With HSE06, we obtain for arsenic at the tellurium position (site 4 of 4) in orthorhombic niobium molybdenum rhenium telluride (NbMo$_{2}$ReTe$_{8}$) in Pmm2 (1 in 32) (remark: doubtful: it includes the strain energy of another functional's geometry) a substitutional energy of 1.00 eV. With rVV10, we obtain for bromine at the selenium position (site 1 of 9) in trigonal Hf$_{5}$Se$_{9}$Te in P3m1 (1 in 27) a substitutional energy of -0.27 eV. With PBEsol, we obtain for lead at the titanium position (8-fold site) in hexagonal pentatitanium trisilicide in P6$_{3}$/mcm (1 in 30) a substitutional energy of 4.24 eV. With PBEsol, we obtain for lanthanum at the niobium position in AlB2-type niobium diboride (1 in 8) (remark: doubtful) a substitutional energy of 3.36 eV. With PET-OMAD-S (machine-learned potential), we obtain for vanadium at the tantalum position (15-fold site) in orthorhombic Ta$_{4}$Cr$_{3}$ intermetallic in Cmmm (1 in 16) a substitutional energy of 0.49 eV. Calculations on Se substituting for Br (4-fold site) in RbBr2Cl in P-1 (1 in 12) with PBEsol+D3(BJ) (remark: doubtful: it includes the strain energy of another functional's geometry) yield a substitutional energy of 1.63 eV. Calculations on bromine at the sulfur position (site 2 of 3) in monoclinic pentavanadium octasulfide in C2/m (1 in 16) with r2SCAN+D3(BJ)-ATM yield a substitutional energy of 0.03 eV. Calculations on thallium at the aluminum position (5-fold site) in orthorhombic CaZn$_{2}$Al$_{2}$ intermetallic in Cmme (1 in 12) with HSE06 yield a substitutional energy of 0.26 eV. With vdW-DF2, we obtain for molybdenum at the iron position (site 1 of 3) in tetragonal Fe$_{3}$Co$_{5}$ intermetallic in P4mm (1 in 12) (remark: doubtful: it includes the strain energy of another functional's geometry) a substitutional energy of 0.94 eV. With MS0, we obtain for palladium at the platinum position in cubic LaPt$_{4}$Ag intermetallic in F$\bar{4}$3m (1 in 16) (remark: doubtful: it includes the strain energy of another functional's geometry) a substitutional energy of 0.21 eV. Calculations on niobium at the titanium position in tetragonal TiPd$_{6}$In intermetallic in P4/mmm (1 in 4) with MS1 (remark: doubtful: it includes the strain energy of another functional's geometry) yield a substitutional energy of 0.64 eV. With r2SCAN+rVV10, we obtain for selenium at the sulfur position (site 1 of 2) in tetragonal tin(II) sulfide in P4/m (1 in 16) (remark: doubtful: it includes the strain energy of another functional's geometry) a substitutional energy of 0.17 eV. Calculations on chromium at the tungsten position (next to 6 Te) in trigonal W$_{2}$Mo$_{2}$STe$_{7}$ in P3m1 (1 in 6) with optPBE-vdW (remark: doubtful: it includes the strain energy of another functional's geometry) yield a substitutional energy of 0.03 eV. Calculations on Zr substituting for Ta in Ta2Nb4Si5 in C2/c (1 in 8) with HSE06 (remark: doubtful: it includes the strain energy of another functional's geometry) yield a substitutional energy of 0.09 eV. With r2SCAN+SOC, we obtain for zinc at the copper position in orthorhombic strontium lanthanum copper telluride (SrLaCuTe$_{3}$) in Cmcm (1 in 6) (remark: doubtful: it includes the strain energy of another functional's geometry) a substitutional energy of 0.44 eV. With SevenNet-0 (machine-learned potential), we obtain for As substituting for Mn in AlB2-type MnB2 in P6/mmm (1 in 8) (remark: not the ground state) a substitutional energy of 3.34 eV. With LDA, we obtain for lead at the tin position in trigonal tin mercury sulfide (SnHgS$_{2}$) in P$\bar{3}$m1 (1 in 9) (remark: doubtful: it relaxed to a cell whose proportions differ from the given one's by over 8%) a substitutional energy of 0.90 eV. Calculations on Ge substituting for Si (6-fold site) in TiTaSi in P31m (1 in 9) with BEEF-vdW (remark: doubtful: it includes the strain energy of another functional's geometry) yield a substitutional energy of 0.56 eV. Calculations on tungsten at the hafnium position (next to 2 C and 1 N) in orthorhombic Hf$_{4}$CN in Cmmm (1 in 16) with mBEEF (remark: doubtful: it includes the strain energy of another functional's geometry) yield a substitutional energy of 1.15 eV. Calculations on platinum at the nickel position in trigonal hafnium nickel arsenide (HfNi$_{2}$As$_{2}$) in P$\bar{3}$m1 (1 in 12) with LDA (remark: doubtful: it includes the strain energy of another functional's geometry) yield a substitutional energy of 0.40 eV. Calculations on Au substituting for Ta (site 1 of 2) in 6R-TaSe2 in R3m (1 in 8) with optPBE-vdW (remark: doubtful: it includes the strain energy of another functional's geometry) yield a substitutional energy of 3.07 eV. Calculations on palladium at the platinum position in trigonal Ba$_{6}$PtNi intermetallic in P$\bar{3}$1c (1 in 4) with PET-OMat-S (machine-learned potential) yield a substitutional energy of 0.65 eV. Calculations on gallium at the aluminum position (site 1 of 3) in tetragonal PtCuAl$_{6}$ intermetallic in P4/mmm (1 in 24) with MACE-MPA-0 (machine-learned potential) yield a substitutional energy of 0.06 eV. Calculations on osmium at the iridium position (site 2 of 2) in rhombohedral magnesium iridium oxide (Mg$_{3}$IrO$_{6}$) in R$\bar{3}$ (1 in 4) with r2SCAN (remark: not the ground state) yield a substitutional energy of -1.41 eV.